DFT results

Formula & Space group & System & Method & Remark & Result \\
\hline
tetragonal InLiO (indium lithium oxide) & P4/mmm, No. 123 & - & SCAN & - & electronic density of states near the Fermi level (within about 0.4 eV) 0.142 states/eV per atom \\
orthorhombic ordered Hf0.5Ti0.5VO4 & Cmm2, No. 35 & +2% (010) biaxial strain, out-of-plane dimension fixed & PBEsol & - & electronic density of states near the Fermi level (within about 0.4 eV) 0.371 states/eV per atom; spin polarization near E_F 91.51 %; highest spin magnetic moment among all atomic sites 1.092 μB; elastic strain energy 14.62 meV atom⁻¹; mean biaxial stress (tension positive) 10.94 GPa \\
monoclinic CN2Ti3 & C2/m, No. 12 & - & r2SCAN & - & electronic density of states near the Fermi level (within about 0.4 eV) 0.346 states/eV per atom \\
hercynite (Al2FeO4) & - & -1% uniaxial deformation along [110] & PBE & doubtful: the average over energy may be far from the value at the Fermi level itself, and can even change the other way & electronic density of states near the Fermi level (within about 0.4 eV) 0.394 states/eV per atom \\
Sn3P4 & I-43d & at 20 GPa & PBEsol & - & electronic density of states near the Fermi level (within about 0.4 eV) 0.526 states/eV per atom \\
rhombohedral ordered Si3.5Ge0.5C3 & R3m, No. 160 & at a pressure of 2 GPa & rSCAN & doubtful & electronic density of states near the Fermi level (within about 0.4 eV) 0.114 states/eV per atom \\
trigonal NbSSe & P3m1, No. 156 & - & r2SCAN & doubtful & electronic density of states near the Fermi level (within about 0.4 eV) 0.666 states/eV per atom \\
tetragonal RuFe2Pt intermetallic & P4/mmm, No. 123 & -1.6% uniaxial deformation along [110] & PBEsol & - & electronic density of states near the Fermi level (within about 0.4 eV) 1.083 states/eV per atom; highest spin magnetic moment among all atomic sites 2.444 μB; elastic strain energy 3.360 meV atom⁻¹; uniaxial stress (tension positive) -5.048 GPa \\